First-principles data

Within PBEsol on HSE06 geometries, a vacancy–chlorine defect pair (V(O)–Cl(O)) in baddeleyite (ZrO2) (charge +2, spin 1/2, on the O site with 3 Zr at a mean 2.09 Å and the O site with 3 Zr at a mean 2.09 Å, about C1 symmetry, nucleus: Zr with 5 O at 2.02 to 2.14 Å and 1 Cl at 2.43 Å, 3.61 Å from the atom with the most spin) (remark: not checked against measurements; the sign means little, as η is near 1) is found to have a ⁹¹Zr nuclear quadrupole coupling constant (NQCC) of 49.8 MHz.